According to PBE, SrZnAlSi2 [No. 156] (remark: without LO-TO splitting) has a highest optical phonon frequency at Γ of 350 1/cm. According to PET-MAD-S 1.6 (machine-learned potential), ScInN2 [I41/amd] (remark: without LO-TO splitting) has a highest optical phonon frequency at Γ of 507 1/cm. According to PBEsol, Li4Cl3Br [R-3m] (remark: without LO-TO splitting) has a highest optical phonon frequency at Γ of 416 1/cm. According to PET-OMat-S (machine-learned potential), RuNiSi4 [No. 123] (remark: without LO-TO splitting) has a highest optical phonon frequency at Γ of 372 1/cm.